Crystal	Symmetry	Method	Result
Bi$_2$Pt$_4$Sb$_2$Ti$_3$	I$\bar{4}$2m	r2SCAN shifted to the HSE06 gap	refractive index perpendicular to the c axis at 589 nm 6.39; refractive index along the c axis at 589 nm 5.74
C$_6$H$_8$MnN$_{10}$O$_2$	Aea2	r2SCAN+rVV10 shifted to the HSE06 gap	refractive index along the a axis at 589 nm 1.75; RI at 589 nm (along b) 1.81; refractive index along the c axis at 589 nm 1.66
Ca$_2$Cl$_3$GeLaS$_4$	Cmc2$_1$	r2SCAN shifted to the HSE06 gap	refractive index along the a axis at 589 nm 2.20; RI at 589 nm (along b) 2.22; refractive index along the c axis at 589 nm 2.25
AcRb$_3$Sm$_2$Te$_6$	C2/m	r2SCAN+rVV10 shifted to the HSE06 gap	refractive index n for 589 nm light polarised normal to (001) 2.53; RI at 589 nm (along b) 2.77; refractive index along the a axis at 589 nm 2.77
RaPb2BrF5	P4/nmm	r2SCAN shifted to the HSE06 gap	refractive index perpendicular to the c axis at 589 nm 1.95; refractive index along the c axis at 589 nm 1.90
Ca7HfN6	Ibam	r2SCAN shifted to the HSE06 gap	refractive index along the a axis at 589 nm 2.52; RI at 589 nm (along b) 2.49; refractive index along the c axis at 589 nm 2.47
Mn$_3$O$_{16}$Te$_2$Ti$_3$	Cm	r2SCAN+U shifted to the HSE06 gap	refractive index n for 589 nm light polarised at 20° to the c axis 2.12; 589 nm refractive index along an indicatrix axis inclined at 22° to a 2.23; principal refractive index at 589 nm (5° from b) 2.34
C$_3$H$_4$Cl$_2$N$_4$O$_4$	Cc	r2SCAN+rVV10 shifted to the HSE06 gap	refractive index along the c axis at 589 nm 1.73; RI at 589 nm (along b) 1.79; refractive index at 589 nm normal to the bc plane 1.87
Br$_8$Na$_2$Sr$_3$	C2/m	r2SCAN+rVV10 shifted to the HSE06 gap	index of refraction at 589 nm approximately perpendicular to the bc-plane 1.71; RI at 589 nm (along b) 1.72; refractive index n for 589 nm light polarised at 6° to the c axis 1.72
C$_5$H$_{11}$ClN$_4$O	P2$_1$	r2SCAN+rVV10 shifted to the HSE06 gap	refractive index n for 589 nm light polarised at 25° to the c axis 1.60; RI at 589 nm (along b) 1.65; 589 nm refractive index along an indicatrix axis inclined at 20° to a 1.83
AtF$_2$NaO$_2$	Cmcm	r2SCAN shifted to the HSE06 gap + spin-orbit coupling	refractive index along the a axis at 589 nm 1.74; RI at 589 nm (along b) 1.74; refractive index along the c axis at 589 nm 2.06
K$_2$TbTe$_4$Tm	P2/m	r2SCAN+rVV10 shifted to the HSE06 gap	refractive index n for 589 nm light polarised normal to (001) 2.58; refractive index along the a axis at 589 nm 2.89; RI at 589 nm (along b) 2.89
F$_2$LiO$_8$Si$_2$Y$_3$	C2/c	r2SCAN shifted to the HSE06 gap	RI at 589 nm (along b) 1.73; 589 nm refractive index along an indicatrix axis inclined at 63° to a 1.73; refractive index n for 589 nm light polarised at 21° to the c axis 1.75
Ag$_3$AuF$_6$	P2$_1$/c	r2SCAN shifted to the HSE06 gap	refractive index n for 589 nm light polarised at 28° to the c axis 2.17; 589 nm refractive index along an indicatrix axis inclined at 52° to a 2.41; RI at 589 nm (along b) 2.45
olivine-type Ca$_2$S$_4$Sn	-	r2SCAN+rVV10 shifted to the HSE06 gap	refractive index along the a axis at 589 nm 2.19; RI at 589 nm (along b) 2.19; refractive index along the c axis at 589 nm 2.30
CuInS$_8$V$_4$	I$\bar{4}$m2	r2SCAN shifted to the HSE06 gap	refractive index perpendicular to the c axis at 589 nm 2.76; refractive index along the c axis at 589 nm 3.59